{"formula": "Mo(100) with one Mo atom 3.0 Å below the surface replaced by Ru", "xc": "RPBE on rescaled rev-vdW-DF2 geometries", "remark": "the same calculation in rev-vdW-DF2 missed its lab check on pure metals", "substitutional energy of Ru at the Mo site (μ_Ru and μ_Mo from the pure solids) [eV]": 0.57, "segregation energy relative to the equivalent site 4.6 Å below the surface (negative if this site is favored) [eV]": 0.18}